Simulation summary

Tl3Bi3PaSe8 (R-3m) by r2SCAN+rVV10 → mean electron mass 0.43 m_e
Rb3KMo2O8 (P-3m1) by r²SCAN → mean electron mass 4.50 m_e
La8GaAl7O24 (Pm-3m) by r²SCAN → mean electron mass 0.60 m_e
C4H10BN3 (P2_1/c) by r2SCAN+rVV10 → mean electron mass 5.90 m_e
RaPb3Br8 (Pm-3m) by r2SCAN+rVV10 → mean electron mass 0.40 m_e
ZnVSF5 (P-1) by r2SCAN+U → mean electron mass 7.30 m_e
Ba3CeNi2O8 (P-3m1) by r2SCAN+U → mean electron mass 4.60 m_e
Tl3Er3ZrSe8 (R-3m) by r2SCAN+rVV10 → mean electron mass 0.79 m_e